Simulation summary

WTiSi2 [Imm2] by hybrid DFT (HSE06) → calculated band gap E$_{g}$ 0.00 eV
TiSiO4 [F-43m] by DFT (r2SCAN) → calculated band gap E$_{g}$ 4.56 eV
ordered Hg$_{0.2}$Zn$_{0.8}$Se$_{0.4}$Te$_{0.6}$ [R3m] by hybrid DFT (HSE06) → calculated band gap E$_{g}$ 0.64 eV
TiSnO4 [Cmmm] by hybrid DFT (HSE06) → calculated band gap E$_{g}$ 3.47 eV
ordered Al$_{0.5}$In$_{0.5}$GaNAs [Pm], (001) in-plane biaxial strain of +4.5% by DFT (r2SCAN) → calculated band gap E$_{g}$ 0.24 eV
ordered Hg$_{0.8}$Mg$_{0.2}$S [R3m] by hybrid DFT (HSE06) → calculated band gap E$_{g}$ 0.79 eV
Sc$_{3}$YC$_{2}$Te$_{2}$ [P3m1] by DFT (LDA) → calculated band gap E$_{g}$ 0.00 eV
YSeI [Pmmn], -3% biaxial strain in the (001) plane by TASK → calculated band gap E$_{g}$ 3.32 eV
PbSr$_{3}$Te$_{4}$ [P4/mmm] by DFT (r2SCAN) → calculated band gap E$_{g}$ 1.69 eV
dimagnesium tricarbide [Pnnm] by hybrid DFT (HSE06) → calculated band gap E$_{g}$ 2.44 eV
ordered Zn$_{0.5}$Cd$_{0.5}$N$_{6}$ [P1] by hybrid DFT (HSE06) → calculated band gap E$_{g}$ 4.64 eV
zinc silicon nitride [I$\bar{4}$2d], (110) in-plane biaxial strain of +3% by hybrid DFT (HSE06) → calculated band gap E$_{g}$ 4.33 eV
ordered TiSi$_{0.5}$Ge$_{0.5}$O$_{4}$ [I$\bar{4}$m2] by r2SCAN+D3(BJ)-ATM → calculated band gap E$_{g}$ 3.12 eV
ScIrCu [Cmcm] by HSEsol+SOC → calculated band gap E$_{g}$ 0.00 eV
Al$_{5}$RuTi [P4/mmm] by hybrid DFT (HSE06) → calculated band gap E$_{g}$ 0.00 eV
half-Heusler IrTiAs by DD-r2SCANH → calculated band gap E$_{g}$ 1.54 eV